Simulation summary

formula; method; remark; thermochemical threshold energy at 0 K [eV]
the gas-phase ion-pair formation e⁻ + SiMe(OH)3 → Si(OH)3⁺ + CH3⁻ + e⁻; ωB97M-V//ωB97X-D3(BJ); not checked against measurements; 10.76
reaction SF4(g) + e⁻ → SF3(g) + F⁻(g); r2SCAN-D4//ωB97X-D3(BJ); not checked against measurements; 0.67
gas-phase ion-pair formation e⁻ + B(vinyl)3 → B(vinyl)2⁺ + C2H3⁻ + e⁻; B2GP-PLYP-D3(BJ)//ωB97X-D3(BJ); not checked against measurements; 10.18
reaction HfCl3(OAc)(g) + e⁻ → HfCl2(OAc)(g) + Cl⁻(g); B2GP-PLYP-D3(BJ)//ωB97X-D3(BJ); not checked against measurements; 1.75